Computed values

[transition-state theory with Eckart tunneling on PBE0-D3(BJ)//ωB97X-D3(BJ)] addition channel of the gas-phase OsO₄ + H₂O reaction leading to OsO₃(OH)₂ (remark: not checked against measurements; may be far slower at low pressure): log10 k at 100 °C (high-pressure limit, k in cm³ molecule⁻¹ s⁻¹) = -27.8, log10 k at 200 °C (high-pressure limit, k in cm³ molecule⁻¹ s⁻¹) = -24.7, log10 k at 300 °C (high-pressure limit, k in cm³ molecule⁻¹ s⁻¹) = -22.6, log10 k at 400 °C (high-pressure limit, k in cm³ molecule⁻¹ s⁻¹) = -21.1
[transition-state theory with Eckart tunneling on ωB97M-V//ωB97X-D3(BJ)] gas-phase reaction Ru(EtCp)2 + C6H5OH → Ru(OC6H5)(EtCp) + EtCpH, second reactant: a molecular model of a phenolic hydroxyl; surface modeled: an oxidised carbon mask, or a resist; EtCpH: 1-ethylcyclopentadiene (remark: not checked against measurements): log10 k at 100 °C (high-pressure limit, k in cm³ molecule⁻¹ s⁻¹) = -41.6, log10 k at 200 °C (high-pressure limit, k in cm³ molecule⁻¹ s⁻¹) = -36.1, log10 k at 300 °C (high-pressure limit, k in cm³ molecule⁻¹ s⁻¹) = -32.5, log10 k at 400 °C (high-pressure limit, k in cm³ molecule⁻¹ s⁻¹) = -30.0
[transition-state theory with Eckart tunneling on PW6B95-D3(BJ)//ωB97X-D3(BJ)] gas-phase protolysis Ru(dmpd)2 + HCOOH → Ru(HCOO)(dmpd) + Hdmpd, Hdmpd: 2,4-dimethyl-1,3-pentadiene, dmpd: 2,4-dimethylpentadienyl (remark: the same calculation in ωB97M-V missed its lab check on rates; part of the path wasn't followed, so the barrier may be higher): log10 k at 100 °C (high-pressure limit, k in cm³ molecule⁻¹ s⁻¹) = -21.2, log10 k at 200 °C (high-pressure limit, k in cm³ molecule⁻¹ s⁻¹) = -19.9, log10 k at 300 °C (high-pressure limit, k in cm³ molecule⁻¹ s⁻¹) = -19.0, log10 k at 400 °C (high-pressure limit, k in cm³ molecule⁻¹ s⁻¹) = -18.4
[transition-state theory with Eckart tunneling on r2SCAN-D4//ωB97X-D3(BJ)] gas-phase ligand exchange between TaF₅ and SiCl₄ to form TaClF₄ and SiCl₃F (remark: not checked against measurements): log10 k at 100 °C (high-pressure limit, k in cm³ molecule⁻¹ s⁻¹) = -22.4, log10 k at 200 °C (high-pressure limit, k in cm³ molecule⁻¹ s⁻¹) = -20.8, log10 k at 300 °C (high-pressure limit, k in cm³ molecule⁻¹ s⁻¹) = -19.7, log10 k at 400 °C (high-pressure limit, k in cm³ molecule⁻¹ s⁻¹) = -18.9
[transition-state theory with Eckart tunneling on PW6B95-D3(BJ)//ωB97X-D3(BJ)] gas-phase silylation reaction Al(CH₃)₂Cl + SiH₂Cl₂ → Al(SiHCl₂)(CH₃)Cl + CH₄ (remark: not checked against measurements): log10 k at 100 °C (high-pressure limit, k in cm³ molecule⁻¹ s⁻¹) = -32.8, log10 k at 200 °C (high-pressure limit, k in cm³ molecule⁻¹ s⁻¹) = -29.1, log10 k at 300 °C (high-pressure limit, k in cm³ molecule⁻¹ s⁻¹) = -26.6, log10 k at 400 °C (high-pressure limit, k in cm³ molecule⁻¹ s⁻¹) = -24.8
[transition-state theory with Eckart tunneling on PBE0-D3(BJ)//ωB97X-D3(BJ)] the gas-phase oxidative addition Co(CO)3 + NH3 → CoH(NH2)(CO)3 (remark: the same calculation in ωB97M-V missed its lab check on rates; may be far slower at low pressure): log10 k at 100 °C (high-pressure limit, k in cm³ molecule⁻¹ s⁻¹) = -25.7, log10 k at 200 °C (high-pressure limit, k in cm³ molecule⁻¹ s⁻¹) = -23.0, log10 k at 300 °C (high-pressure limit, k in cm³ molecule⁻¹ s⁻¹) = -21.1, log10 k at 400 °C (high-pressure limit, k in cm³ molecule⁻¹ s⁻¹) = -19.8
[transition-state theory with Eckart tunneling on PW6B95-D3(BJ)//ωB97X-D3(BJ)] gas-phase protolysis Pt(MeCp)(CH3)3 + HCl → Pt(CH3)3Cl + MeCpH, MeCpH: 1-methylcyclopentadiene (remark: the same calculation in ωB97M-V missed its lab check on rates; a lower saddle may exist): log10 k at 100 °C (high-pressure limit, k in cm³ molecule⁻¹ s⁻¹) = -23.2, log10 k at 200 °C (high-pressure limit, k in cm³ molecule⁻¹ s⁻¹) = -21.1, log10 k at 300 °C (high-pressure limit, k in cm³ molecule⁻¹ s⁻¹) = -19.8, log10 k at 400 °C (high-pressure limit, k in cm³ molecule⁻¹ s⁻¹) = -18.8
[transition-state theory with Eckart tunneling on r2SCAN-D4//ωB97X-D3(BJ)] gas-phase reaction SiCl(CH3)3 + Si(OH)(CH3)(OSiH3)2 → Si(CH3)(OSiH3)2(OSi(CH3)3) + HCl, second reactant: a molecular model of a silanol beside a methyl; surface modeled: a low-k organosilicate (remark: not checked against measurements): log10 k at 100 °C (high-pressure limit, k in cm³ molecule⁻¹ s⁻¹) = -30.7, log10 k at 200 °C (high-pressure limit, k in cm³ molecule⁻¹ s⁻¹) = -27.7, log10 k at 300 °C (high-pressure limit, k in cm³ molecule⁻¹ s⁻¹) = -25.8, log10 k at 400 °C (high-pressure limit, k in cm³ molecule⁻¹ s⁻¹) = -24.4
[transition-state theory with Eckart tunneling on r2SCAN-D4//ωB97X-D3(BJ)] homogeneous gas-phase protolytic reaction between SiH₂Cl₂ and N₂H₄ producing SiHCl₂NHNH₂ and H₂ (remark: the same calculation in ωB97M-V missed its lab check on rates): log10 k at 100 °C (high-pressure limit, k in cm³ molecule⁻¹ s⁻¹) = -28.9, log10 k at 200 °C (high-pressure limit, k in cm³ molecule⁻¹ s⁻¹) = -25.9, log10 k at 300 °C (high-pressure limit, k in cm³ molecule⁻¹ s⁻¹) = -23.9, log10 k at 400 °C (high-pressure limit, k in cm³ molecule⁻¹ s⁻¹) = -22.4
[transition-state theory with Eckart tunneling on PBE0-D3(BJ)//ωB97X-D3(BJ)] gas-phase abstraction Co(tmeda)Cl2 + H → Co(CH3N(CH2)CH2CH2N(CH3)CH3)Cl2 + H2, tmeda: tetramethylethylenediamine (remark: not checked against measurements; spin-contaminated): log10 k at 100 °C (high-pressure limit, k in cm³ molecule⁻¹ s⁻¹) = -17.8, log10 k at 200 °C (high-pressure limit, k in cm³ molecule⁻¹ s⁻¹) = -16.7, log10 k at 300 °C (high-pressure limit, k in cm³ molecule⁻¹ s⁻¹) = -15.9, log10 k at 400 °C (high-pressure limit, k in cm³ molecule⁻¹ s⁻¹) = -15.3
[transition-state theory with Eckart tunneling on ωB97M-V//ωB97X-D3(BJ)] oxidative addition [Ir(Me-amd)(CO)₂] + SiH₄ → [IrH(Me-amd)(SiH₃)(CO)₂] in the gas phase, Me-amd: N,N'-dimethylacetamidinate (remark: this method missed its lab check on rates; may be far slower at low pressure): log10 k at 100 °C (high-pressure limit, k in cm³ molecule⁻¹ s⁻¹) = -20.5, log10 k at 200 °C (high-pressure limit, k in cm³ molecule⁻¹ s⁻¹) = -19.1, log10 k at 300 °C (high-pressure limit, k in cm³ molecule⁻¹ s⁻¹) = -18.1, log10 k at 400 °C (high-pressure limit, k in cm³ molecule⁻¹ s⁻¹) = -17.4
[transition-state theory with Eckart tunneling on PBE0-D3(BJ)//ωB97X-D3(BJ)] gas-phase ligand exchange SiH3N(CH3)2 + Al(C2H5)3 → SiH3CH2CH3 + Al(N(CH3)2)(C2H5)2 (remark: not checked against measurements; overstated, as the saddle lies below the reactants): log10 k at 100 °C (high-pressure limit, k in cm³ molecule⁻¹ s⁻¹) = -17.0, log10 k at 200 °C (high-pressure limit, k in cm³ molecule⁻¹ s⁻¹) = -17.0, log10 k at 300 °C (high-pressure limit, k in cm³ molecule⁻¹ s⁻¹) = -16.9, log10 k at 400 °C (high-pressure limit, k in cm³ molecule⁻¹ s⁻¹) = -16.8
[transition-state theory with Eckart tunneling on CCSD(T)//ωB97X-D3(BJ)] homogeneous gas-phase protolytic reaction between SnCl₄ and HI producing SnCl₃I and HCl (remark: the same calculation in ωB97M-V missed its lab check on rates; its basis overbinds saddles with such heavy atoms, so the barrier is probably too low): log10 k at 100 °C (high-pressure limit, k in cm³ molecule⁻¹ s⁻¹) = -23.9, log10 k at 200 °C (high-pressure limit, k in cm³ molecule⁻¹ s⁻¹) = -21.5, log10 k at 300 °C (high-pressure limit, k in cm³ molecule⁻¹ s⁻¹) = -20.0, log10 k at 400 °C (high-pressure limit, k in cm³ molecule⁻¹ s⁻¹) = -18.8
[transition-state theory with Eckart tunneling on ωB97M-V//ωB97X-D3(BJ)] addition channel of the gas-phase MoOCl₃ + CH₃OH reaction leading to Mo(CH₃O)(OH)Cl₃ (remark: not checked against measurements; may be far slower at low pressure): log10 k at 100 °C (high-pressure limit, k in cm³ molecule⁻¹ s⁻¹) = -24.0, log10 k at 200 °C (high-pressure limit, k in cm³ molecule⁻¹ s⁻¹) = -22.3, log10 k at 300 °C (high-pressure limit, k in cm³ molecule⁻¹ s⁻¹) = -21.0, log10 k at 400 °C (high-pressure limit, k in cm³ molecule⁻¹ s⁻¹) = -20.1
[transition-state theory with Eckart tunneling on PBE0-D3(BJ)//ωB97X-D3(BJ)] gas-phase ligand exchange between SiF₄ and Zn(C₂H₅)₂ to form SiF₃CH₂CH₃ and Zn(C₂H₅)F (remark: not checked against measurements): log10 k at 100 °C (high-pressure limit, k in cm³ molecule⁻¹ s⁻¹) = -25.9, log10 k at 200 °C (high-pressure limit, k in cm³ molecule⁻¹ s⁻¹) = -23.5, log10 k at 300 °C (high-pressure limit, k in cm³ molecule⁻¹ s⁻¹) = -22.0, log10 k at 400 °C (high-pressure limit, k in cm³ molecule⁻¹ s⁻¹) = -20.9
[transition-state theory with Eckart tunneling on CCSD(T)//ωB97X-D3(BJ)] oxidative addition reaction PtCl₂(CO) + SiH₄ → PtH(SiH₃)Cl₂(CO) in the gas phase (remark: the same calculation in ωB97M-V missed its lab check on rates; in ωB97M-V at 300 °C it's limited by collisions, so only an upper bound; part of the path wasn't followed, so the barrier may be higher; overstated, as the saddle lies below the reactants; may be far slower at low pressure; its basis overbinds saddles with such heavy atoms, so the barrier is probably too low): log10 k at 100 °C (high-pressure limit, k in cm³ molecule⁻¹ s⁻¹) = -9.4, log10 k at 200 °C (high-pressure limit, k in cm³ molecule⁻¹ s⁻¹) = -9.3, log10 k at 300 °C (high-pressure limit, k in cm³ molecule⁻¹ s⁻¹) = -9.3, log10 k at 400 °C (high-pressure limit, k in cm³ molecule⁻¹ s⁻¹) = -9.3
[transition-state theory with Eckart tunneling on PW6B95-D3(BJ)//ωB97X-D3(BJ)] gas-phase ligand exchange between IrF₆ and Zn(C₂H₅)₂ to form Ir(C₂H₅)F₅ and Zn(C₂H₅)F (remark: not checked against measurements; in ωB97M-V at 300 °C it's limited by collisions, so only an upper bound; one step's saddle wasn't found in DFT; overstated, as the saddle lies below the reactants; the pair may be trapped as a complex; strong spin-orbit coupling is left out): log10 k at 100 °C (high-pressure limit, k in cm³ molecule⁻¹ s⁻¹) = -9.6, log10 k at 200 °C (high-pressure limit, k in cm³ molecule⁻¹ s⁻¹) = -9.6, log10 k at 300 °C (high-pressure limit, k in cm³ molecule⁻¹ s⁻¹) = -9.5, log10 k at 400 °C (high-pressure limit, k in cm³ molecule⁻¹ s⁻¹) = -9.5
[transition-state theory with Eckart tunneling on PW6B95-D3(BJ)//ωB97X-D3(BJ)] gas-phase abstraction Ru(C2H5)Cp(CO)2 + CH3 → Ru(CH3CH)Cp(CO)2 + CH4 (remark: not checked against measurements): log10 k at 100 °C (high-pressure limit, k in cm³ molecule⁻¹ s⁻¹) = -16.4, log10 k at 200 °C (high-pressure limit, k in cm³ molecule⁻¹ s⁻¹) = -15.8, log10 k at 300 °C (high-pressure limit, k in cm³ molecule⁻¹ s⁻¹) = -15.3, log10 k at 400 °C (high-pressure limit, k in cm³ molecule⁻¹ s⁻¹) = -15.0
[transition-state theory with Eckart tunneling on PBE0-D3(BJ)//ωB97X-D3(BJ)] gas-phase protolysis Ir(acac)(CO)2 + HN(CH3)2 → Ir(N(CH3)2)(CO)2 + Hacac, Hacac: acetylacetone (enol), acac: acetylacetonate (remark: the same calculation in ωB97M-V missed its lab check on rates; a lower saddle may exist): log10 k at 100 °C (high-pressure limit, k in cm³ molecule⁻¹ s⁻¹) = -27.2, log10 k at 200 °C (high-pressure limit, k in cm³ molecule⁻¹ s⁻¹) = -24.6, log10 k at 300 °C (high-pressure limit, k in cm³ molecule⁻¹ s⁻¹) = -22.8, log10 k at 400 °C (high-pressure limit, k in cm³ molecule⁻¹ s⁻¹) = -21.6
[transition-state theory with Eckart tunneling on CCSD(T)//ωB97X-D3(BJ)] the gas-phase ligand exchange WOCl4 + SiH2I2 → WOCl3I + SiH2ClI (remark: not checked against measurements; its basis overbinds saddles with such heavy atoms, so the barrier is probably too low): log10 k at 100 °C (high-pressure limit, k in cm³ molecule⁻¹ s⁻¹) = -25.6, log10 k at 200 °C (high-pressure limit, k in cm³ molecule⁻¹ s⁻¹) = -23.5, log10 k at 300 °C (high-pressure limit, k in cm³ molecule⁻¹ s⁻¹) = -22.0, log10 k at 400 °C (high-pressure limit, k in cm³ molecule⁻¹ s⁻¹) = -21.0
[transition-state theory with Eckart tunneling on r2SCAN-D4//ωB97X-D3(BJ)] the gas-phase oxygen transfer MoOCl4 + CO → MoCl4 + CO2 (remark: the same calculation in ωB97M-V missed its lab check on rates; needs a change of spin, so may be far slower; a far lower saddle may exist): log10 of the HPL rate coefficient (cm³ molecule⁻¹ s⁻¹) on the singlet PES at 100 °C = -31.3, log10 of the HPL rate coefficient (cm³ molecule⁻¹ s⁻¹) on the singlet PES at 200 °C = -27.6, log10 of the HPL rate coefficient (cm³ molecule⁻¹ s⁻¹) on the singlet PES at 300 °C = -25.1, log10 of the HPL rate coefficient (cm³ molecule⁻¹ s⁻¹) on the singlet PES at 400 °C = -23.4
[transition-state theory with Eckart tunneling on PW6B95-D3(BJ)//ωB97X-D3(BJ)] abstraction reaction SiF₄ + CH₃ → SiF₃ + CH₃F in the gas phase: log10 k at 100 °C (high-pressure limit, k in cm³ molecule⁻¹ s⁻¹) = -47.6, log10 k at 200 °C (high-pressure limit, k in cm³ molecule⁻¹ s⁻¹) = -40.1, log10 k at 300 °C (high-pressure limit, k in cm³ molecule⁻¹ s⁻¹) = -35.2, log10 k at 400 °C (high-pressure limit, k in cm³ molecule⁻¹ s⁻¹) = -31.7
[transition-state theory with Eckart tunneling on CCSD(T)//ωB97X-D3(BJ)] the gas-phase ligand exchange SiHCl3 + AlI3 → SiHCl2I + AlClI2 (remark: not checked against measurements; its basis overbinds saddles with such heavy atoms, so the barrier is probably too low): log10 k at 100 °C (high-pressure limit, k in cm³ molecule⁻¹ s⁻¹) = -24.2, log10 k at 200 °C (high-pressure limit, k in cm³ molecule⁻¹ s⁻¹) = -22.3, log10 k at 300 °C (high-pressure limit, k in cm³ molecule⁻¹ s⁻¹) = -21.1, log10 k at 400 °C (high-pressure limit, k in cm³ molecule⁻¹ s⁻¹) = -20.2
[transition-state theory with Eckart tunneling on PBE0-D3(BJ)//ωB97X-D3(BJ)] the gas-phase ligand exchange IrH(CO)4 + SiH2Cl2 → IrCl(CO)4 + SiH3Cl (remark: not checked against measurements; part of the path wasn't followed, so the barrier may be higher): log10 k at 100 °C (high-pressure limit, k in cm³ molecule⁻¹ s⁻¹) = -38.7, log10 k at 200 °C (high-pressure limit, k in cm³ molecule⁻¹ s⁻¹) = -33.5, log10 k at 300 °C (high-pressure limit, k in cm³ molecule⁻¹ s⁻¹) = -30.1, log10 k at 400 °C (high-pressure limit, k in cm³ molecule⁻¹ s⁻¹) = -27.7